With r2SCAN, we obtain for a Ga atom (bonded to 5 O; 3.64 Å from the defect) at interstitial H (charge -1; as H on metal; nearest metals Ga at 1.6 Å, Zn at 2.1 Å, Zn at 2.8 Å, Ga at 2.9 Å and Zn at 3.5 Å) in non-crystalline Ga-Zn oxide of metal composition Ga:Zn = 2:1 (remark: not checked against measurements; a learned potential made the glass; usually not the lowest form at this charge; includes a lasting rearrangement of the glass; without the cell's charged background, about 0.2 eV higher per unit of positive charge; with the core hole its sign may differ) an initial-state Ga 1s core-level shift (CLS) from the mean Ga binding energy in the defect-free film of -0.02 eV and a change in the atom's initial-state Ga 1s binding energy on introducing the defect of 0.04 eV. With optB88-vdW//rev-vdW-DF2, we obtain for cyclo[CH(SiI)CHCHCHCH]/HfSi(210) (Si termination, b < c < a) (remark: the same calculation in rev-vdW-DF2 missed its lab check; some starts fell apart, so it may be short-lived) a formation energy w.r.t. HI(g) + SiH4(g) + CH4(g) + H2(g) of 3.14 eV. Calculations on O absorbed interstitially just under the Si-terminated PtSi(011) surface (with b < a < c, O loading of 1.3 atoms/nm², energetically preferred site 2.37 to 4.73 Å deep) with rev-vdW-DF2 yield a ν_min(O) (lowest of 3 modes, fixed host) of 239 cm-1, an O vib. freq. (fixed host, 2nd highest of 3 modes) of 486 cm-1 and a highest of the three O normal-mode frequencies in a rigid host of 719 cm-1. With r2SCAN+rVV10//rev-vdW-DF2, we obtain for CHCCC adsorbed on Sc/Si-terminated ScSi(010) (axes c < a < b) (remark: the same calculation in rev-vdW-DF2 missed its lab check) an E_form using CH4 gas and H2 gas as references of 6.97 eV.